First-principles data

compound & system & theory & remark & result \\
\hline
amorphous InGaZnO4 of low density (4.75 g/cm³) & O atom (neighbours Ga at 1.88 Å (which has 4 O), Ga at 2.03 Å (5 O), In at 2.22 Å (5 O), In at 2.27 Å (5 O)), defect-free, quenched sample 3, 1 eV broadening, energy scale calibrated to ZnO's measured peak & r2SCAN with a full core hole & not checked against measurements; a learned potential made the glass & O K-edge XAS peak cross-section (1st of 5 peaks) 0.96 Mb; absolute height of the 2nd of 5 peaks in the oxygen K-edge absorption spectrum 0.94 Mb; maximum cross-section of the 3rd of 5 peaks in the O K-edge absorption spectrum 0.79 Mb; O K-edge absorption cross section at the 4th of 5 peaks 0.69 Mb; O K-edge absorption cross section at the 5th of 5 peaks 0.45 Mb \\
amorphous In-Ga-Zn oxide (In:Ga:Zn = 5:1:3) & O atom (of a hydroxyl; neighbours In at 2.18 Å (which has 6 O), Zn at 2.20 Å (6 O), In at 2.25 Å (6 O); H at 0.978 Å; 0.98 Å from the defect) at interstitial H (charge +1; as a hydroxyl; nearest metals In at 2.6 Å, Zn at 2.6 Å, In at 2.6 Å, In at 2.6 Å and In at 2.7 Å), 1 eV broadening, energy scale calibrated to ZnO's measured peak & r2SCAN with a full core hole & not checked against measurements; a learned potential made the glass & O K-edge XAS peak cross-section (1st of 3 peaks) 1.30 Mb; absolute height of the 2nd of 3 peaks in the oxygen K-edge absorption spectrum 0.86 Mb; maximum cross-section of the 3rd of 3 peaks in the O K-edge absorption spectrum 0.40 Mb \\
amorphous In-Ga mixed oxide with a molar In-to-Ga ratio of 3:1 & O atom (neighbours In at 2.11 Å (which has 6 O), In at 2.17 Å (6 O), In at 2.17 Å (6 O)), pristine structure from quench run 4, 1 eV line broadening, absolute energy scale set by the measured peak of ZnO & r2SCAN with a full core hole & not checked against measurements; a learned potential made the glass & O K-edge XAS peak cross-section (1st of 2 peaks) 1.13 Mb; absolute height of the 2nd of 2 peaks in the oxygen K-edge absorption spectrum 0.90 Mb \\